With HSE06-D3(BJ)//r²SCAN+rVV10, we obtain for the reaction [C4H9S]* + Hf(NMe2)4 → NMe2* + [C4H9S]Hf(NMe2)3 (Hf(NMe2)4 = tetrakis(dimethylamido)hafnium) at a full inhibitor layer of butanethiol (bound by BuSH + OH* → C4H9S* + H2O; 5.7 per nm²) on OH-covered wurtzite CoO(0001) (5.7 bridging OH/nm²) as a model for the native oxide on Co (1.40 nm² cell) (remark: not checked against measurements; from a constrained structure, not a true saddle) a transition-state level, with the zero of energy at the separated reactants of 7.28 eV and an activation energy Ea referenced to the adsorbed state of 7.81 eV.
With HSE06-D3(BJ)//r²SCAN+rVV10, we obtain for the reaction O-H* + Hf(MeCp)2Me(OMe) → O-Hf(MeCp)2Me* + MeOH (Hf(MeCp)2Me(OMe) = methoxo(methyl)bis(methylcyclopentadienyl)hafnium) on amorphous Al2O3 with 7.2 OH/nm² (2.22 nm² cell) (remark: r2SCAN+rVV10 missed its lab check on barriers; a lower path may exist; one patch of a glass that a learned potential made; the slab has a lower form) a transition-state level, with the zero of energy at the separated reactants of -0.82 eV.
With rev-vdW-DF2//r²SCAN+rVV10, we obtain for the reaction SiH2(NEt2)2 → SiH(NEt2)2* + H* (SiH2(NEt2)2 = bis(diethylamino)silane) at a full inhibitor layer of (dimethylamino)trimethylsilane (bound by SiMe3(NMe2) → SiC5H14N* + ½ H2; 2.0 per nm²), less one molecule per cell, on clean W(110) surface (1.48 nm² cell) (remark: not checked against measurements) a transition-state level, with the zero of energy at the separated reactants of -3.17 eV, an activation energy Ea referenced to the adsorbed state of 0.02 eV, a transition-state destabilization by the inhibitor (positive if raised), inhibited minus uninhibited surface at their respective best sites of 0.24 eV and an E(adsorbed products) − E(separated reactants) of -3.39 eV.
With ωB97M-V//r²SCAN+rVV10, we obtain for the reaction O-H* + HfCp(NMe2)3 → O-Hf(C5H5)(NMe2)2* + HNMe2 (HfCp(NMe2)3 = (cyclopentadienyl)tris(dimethylamido)hafnium) at a full inhibitor layer of pivalic acid (bound by tBuCOOH + OH* → C5H9O2* + H2O; 3.3 per nm²) on amorphous HfO2 with 6.7 OH/nm² (1.19 nm² cell) (remark: not checked against measurements; a surface atom is drawn up, over an unknown barrier; an unconfirmed saddle; one patch of a glass that a learned potential made) a transition-state level, with the zero of energy at the separated reactants of 2.07 eV, an activation energy Ea referenced to the adsorbed state of 2.84 eV and a transition-state destabilization by the inhibitor (positive if raised), inhibited minus uninhibited surface at their respective best sites of 3.88 eV.
Calculations on the reaction [CH3O3S]* + Mo(CO)6 → [CH3O3S]Mo(CO)5* + CO at a full inhibitor layer of methanesulfonic acid (bound by MeSO3H + NH2* → CH3SO3* + NH3; 3.4 per nm²) on a-Si3N4 with an areal density of 4.3 per nm² for NH2 and 4.3 per nm² for NH (1.16 nm² cell) with r²SCAN+rVV10 (remark: not checked against measurements; its edge-sharing tetrahedra may be unusually reactive; one patch of a glass that a learned potential made; the slab has a lower form) yield a transition-state level, with the zero of energy at the separated reactants of 0.71 eV, an activation energy Ea referenced to the adsorbed state of 1.38 eV, an E(adsorbed products) − E(separated reactants) of 0.48 eV and a reaction energy from the separated reactants to the separated products of 0.49 eV.
With r²SCAN+rVV10, we obtain for the reaction Ru(chd)(CO)3 → Ru(chd)(CO)2* + CO (Ru(chd)(CO)3 = tricarbonyl(1,3-cyclohexadiene)ruthenium) at a full inhibitor layer of acetic acid (bound by AcOH + OH* → C2H3O2* + H2O; 3.4 per nm²) on amorphous SiO2 with 4.1 OH/nm² (1.45 nm² cell) (remark: not checked against measurements; one patch of a glass that a learned potential made; the slab has a lower form) a transition-state level, with the zero of energy at the separated reactants of 1.00 eV, an activation energy Ea referenced to the adsorbed state of 1.73 eV, a transition-state destabilization by the inhibitor (positive if raised), inhibited minus uninhibited surface at their respective best sites of 0.13 eV, an E(adsorbed products) − E(separated reactants) of 0.73 eV and a reaction energy from the separated reactants to the separated products of 1.01 eV.
Calculations on the reaction O-H* + MoCl5 → O-MoCl4* + HCl on amorphous TiO2 with 4.1 OH per nm² (1.46 nm² cell) with rev-vdW-DF2//r²SCAN+rVV10 (remark: r2SCAN+rVV10 missed its lab check on barriers; one patch of a glass that a learned potential made) yield a transition-state level, with the zero of energy at the separated reactants of -0.71 eV.
With rev-vdW-DF2//r²SCAN+rVV10, we obtain for the reaction Mo(NtBu)2(NMe2)2 → Mo(NtBu)2(NMe2)* + NMe2* (Mo(NtBu)2(NMe2)2 = bis(tert-butylimido)bis(dimethylamido)molybdenum) at a full inhibitor layer of butanethiol (bound by BuSH → C4H9S* + ½ H2; 5.6 per nm²), less one molecule per cell, on clean (100) surface of TiN (1.78 nm² cell) (remark: not checked against measurements; a surface atom is drawn up, over an unknown barrier; from a constrained structure, not a true saddle; its electronic state is in doubt; the reference layer relaxed to a lower form) a transition-state level, with the zero of energy at the separated reactants of 5.34 eV, an activation energy Ea referenced to the adsorbed state of 5.97 eV and a transition-state destabilization by the inhibitor (positive if raised), inhibited minus uninhibited surface at their respective best sites of 7.52 eV.
With r²SCAN+rVV10, we obtain for the reaction Ta(NMe2)5 → C10H29N5Ta* + H* (by C-H scission; Ta(NMe2)5 = pentakis(dimethylamido)tantalum) at a full inhibitor layer of butanethiol (bound by BuSH → C4H9S* + ½ H2; 5.7 per nm²), less one molecule per cell, on bare Ru(0001) (1.57 nm² cell) (remark: not checked against measurements; from a constrained structure, not a true saddle) a transition-state level, with the zero of energy at the separated reactants of 3.55 eV, an activation energy Ea referenced to the adsorbed state of 4.24 eV and a transition-state destabilization by the inhibitor (positive if raised), inhibited minus uninhibited surface at their respective best sites of 5.69 eV.
With r²SCAN+rVV10, we obtain for the reaction Si-O + H2 → Si-H + H-O of one molecule with one Si-O bond in non-crystalline Si2N2O (at one 1.65 Å bond picked as typical, with the attacked Si bonded to 1 O and 3 N, and the leaving O to 2 Si at an angle of 115° to the bond) (remark: barely checked against measurements; a learned potential made the glass; probably about 0.2 eV too low, to judge by coupled cluster on molecules) an ETS (vs. free gas + empty glass) of 3.12 eV and an energy barrier relative to the most stable pre-reaction complex at the bond of 2.61 eV.
With rev-vdW-DF2 on r²SCAN+rVV10 geometries, we obtain for the reaction Sr-O + H2O → Sr-OH + H-O of one molecule with one Sr-O bond in non-crystalline SrTiO3 (at one 2.41 Å bond picked for a low product, with the attacked Sr bonded to 7 O, and the leaving O to 1 Ti and 3 Sr at angles of 98°, 112° and 116° to the bond) (remark: barely checked against measurements; a learned potential made the glass; other bonds change too; probably about 0.2 eV too low, to judge by coupled cluster on molecules; the search is unsure in glasses with a metal; the attacked bond doesn't fully break) an ETS (vs. free gas + empty glass) of -0.42 eV and an energy barrier relative to the most stable pre-reaction complex at the bond of 0.57 eV.
Calculations on the reaction O-H* + MoCl5 → O-MoCl4* + HCl at a full inhibitor layer of bis(dimethylamino)dimethylsilane (bound by SiMe2(NMe2)2 + H* → SiC4H12N* + C2H7N; 3.1 per nm²), less one molecule per cell, on amorphous Ta2O5 with 4.7 OH/nm² (1.27 nm² cell) with r²SCAN+rVV10 (remark: not checked against measurements; an unconfirmed saddle; one patch of a glass that a learned potential made; other bonds change too; the slab has a lower form) yield a transition-state level, with the zero of energy at the separated reactants of -0.71 eV and a transition-state destabilization by the inhibitor (positive if raised), inhibited minus uninhibited surface at their respective best sites of 1.44 eV.
Calculations on the reaction O-H* + MoOCl4 → O-MoCl4(OH)* on 4H-SiC(0001), with one OH on each top Si atom (0.98 nm² cell) with HSE06-D3(BJ)//r²SCAN+rVV10 (remark: r2SCAN+rVV10 missed its lab check on barriers; a lower path may exist; on the hexagonally stacked one of this polytype's two terraces) yield a transition-state level, with the zero of energy at the separated reactants of 0.75 eV.
With rev-vdW-DF2 on r²SCAN+rVV10 geometries, we obtain for the reaction Si-Si + HF → Si-F + H-Si of one molecule with one Si-Si bond in amorphous Si44O66 (SiOₓ, x = 1.5) (at one 2.37 Å bond picked for a low product, with the attacked Si bonded to 3 O and 1 Si, and the leaving Si to 2 O and 2 Si at angles of 99°, 109° and 117° to the bond) (remark: barely checked against measurements; the glass is a bond-switching model; other bonds change too; probably about 0.2 eV too low, to judge by coupled cluster on molecules) an ETS (vs. free gas + empty glass) of 1.50 eV and an energy barrier relative to the most stable pre-reaction complex at the bond of 1.69 eV.
Calculations on the reaction RuO4 → RuO3* + O* at a full inhibitor layer of iodoethane (bound by EtI → C2H5* + I*; 2.7 per nm²), less one molecule per cell, on bare Cu(111) (1.48 nm² cell) with optB88-vdW//r²SCAN+rVV10 (remark: not checked against measurements) yield a transition-state level, with the zero of energy at the separated reactants of -2.15 eV, an activation energy Ea referenced to the adsorbed state of 0.74 eV, a transition-state destabilization by the inhibitor (positive if raised), inhibited minus uninhibited surface at their respective best sites of -0.26 eV and an E(adsorbed products) − E(separated reactants) of -2.39 eV.
Calculations on the reaction Si-CH3 + H2 → Si-H + CH4 of one molecule with one Si-CH3 bond in methyl-terminated OSG (SiCOH) with Me/Si ≈ 0.33 (Si30C10O55H30 cell) (at one 1.83 Å bond picked for a low product, with the attacked Si bonded to 3 O and 1 C, and the leaving C to 3 H and 1 Si at angles of 110°, 111° and 112° to the bond) with r²SCAN on r²SCAN+rVV10 geometries (remark: barely checked against measurements; the glass is a bond-switching model; other bonds change too; probably about 0.2 eV too low, to judge by coupled cluster on molecules) yield an ETS (vs. free gas + empty glass) of 2.83 eV and an energy barrier relative to the most stable pre-reaction complex at the bond of 2.52 eV.
Calculations on the reaction MoF6 → MoF5* + F* on native-oxide model for ruthenium consisting of a disordered RuO2 layer on Ru(0001) with 3.8 OH per square nanometre (1.57 nm² cell) with r²SCAN+rVV10 (remark: this method missed its lab check on barriers; a lower path may exist; a structure isn't fully relaxed; one patch of a glass that a learned potential made; the saddle may be that of another motion) yield a transition-state level, with the zero of energy at the separated reactants of -0.85 eV.
Calculations on the reaction O-H* + Hf(NMe2)4 → O-Hf(NMe2)3* + HNMe2 (Hf(NMe2)4 = tetrakis(dimethylamido)hafnium) at a full inhibitor layer of trimethoxy(propyl)silane (bound by Si(nPr)(OMe)3 + H* → SiC5H13O2* + CH4O; 2.3 per nm²), less one molecule per cell, on hydroxylated m-ZrO2(-111) with 4.5 bridging OH/nm² (1.33 nm² cell) with HSE06-D3(BJ)//r²SCAN+rVV10 (remark: not checked against measurements) yield a transition-state level, with the zero of energy at the separated reactants of -2.19 eV, an activation energy Ea referenced to the adsorbed state of 0.25 eV, a transition-state destabilization by the inhibitor (positive if raised), inhibited minus uninhibited surface at their respective best sites of 0.51 eV, an E(adsorbed products) − E(separated reactants) of -3.00 eV and a reaction energy from the separated reactants to the separated products of -3.17 eV.
Calculations on the reaction Si-CH3 + HCl → Si-Cl + CH4 of one molecule with one Si-CH3 bond in porous organosilicate glass (SiCOH) with two methyl groups to three Si (modelled as Si27C18O45H54) (at one 1.83 Å bond picked as typical, with the attacked Si bonded to 3 O and 1 C, and the leaving C to 3 H and 1 Si at angles of 110°, 111° and 111° to the bond) with r²SCAN on r²SCAN+rVV10 geometries (remark: barely checked against measurements; the glass is a bond-switching model; probably about 0.2 eV too low, to judge by coupled cluster on molecules) yield an ETS (vs. free gas + empty glass) of 1.82 eV and an energy barrier relative to the most stable pre-reaction complex at the bond of 2.08 eV.
Calculations on the reaction Mo(CO)6 → Mo(CO)5* + CO* at a full inhibitor layer of butylphosphonic acid (bound by BuPO3H2 → PC4H10O3* + ½ H2; 5.9 per nm²), less one molecule per cell, on clean Mo(110) surface (1.54 nm² cell) with rev-vdW-DF2//r²SCAN+rVV10 (remark: not checked against measurements; from a constrained structure, not a true saddle; the reference layer relaxed to a lower form) yield a transition-state level, with the zero of energy at the separated reactants of 7.06 eV, an activation energy Ea referenced to the adsorbed state of 7.41 eV and a transition-state destabilization by the inhibitor (positive if raised), inhibited minus uninhibited surface at their respective best sites of 11.68 eV.
With optB88-vdW//r²SCAN+rVV10, we obtain for the reaction [C6H6N]* + MoCl5 → Cl* + [C6H6N]MoCl4 at a full inhibitor layer of aniline (bound by aniline + OH* → C6H6N* + H2O; 4.2 per nm²), less one molecule per cell, on OH-covered Cu2O(100) (5.6 bridging OH per nm²), a model for native Cu oxide (1.43 nm² cell) (remark: not checked against measurements; a structure isn't fully relaxed; from a constrained structure, not a true saddle) a transition-state level, with the zero of energy at the separated reactants of -0.14 eV.
With r²SCAN+rVV10, we obtain for the reaction Si-N + NH3 → Si-NH2 + H-N of one molecule with one Si-N bond in hydrogenated amorphous silicon nitride (a-SiN:H, 20 at.% H, Si44N62H26 supercell) (at one 1.72 Å bond picked as typical, with the attacked Si bonded to 4 N, and the leaving N to 3 Si at angles of 123° and 147° to the bond) (remark: barely checked against measurements; the glass is a bond-switching model; other bonds change too; probably about 0.2 eV too low, to judge by coupled cluster on molecules; the attacked bond doesn't fully break) an ETS (vs. free gas + empty glass) of 3.85 eV and an energy barrier relative to the most stable pre-reaction complex at the bond of 4.10 eV.
Calculations on the reaction SiH2(g) + Cl* → SiH2Cl* (insertion in a surface bond) at a surface Ge atom next to Ge on Cl/Si(001)-(2×1) (2.36 nm² cell) with RPBE//r²SCAN+rVV10 (remark: not checked against measurements; a lower path may exist; a structure isn't fully relaxed) yield a ΔE‡ measured from the infinitely separated reactants of -0.99 eV.
With PBE0-D3(BJ) on r²SCAN+rVV10 geometries, we obtain for the reaction Si-O + HF → Si-F + H-O of one molecule with one Si-O bond in H-free amorphous silicon oxycarbide with 9 at.% C (Si42C10O64 model) (at one 1.7 Å bond picked for a low transition state, with the attacked Si bonded to 3 O and 1 C, and the leaving O to 2 Si at an angle of 125° to the bond) (remark: barely checked against measurements; the glass is a bond-switching model; probably about 0.2 eV too low, to judge by coupled cluster on molecules) an ETS (vs. free gas + empty glass) of 0.09 eV and an energy barrier relative to the most stable pre-reaction complex at the bond of 0.42 eV.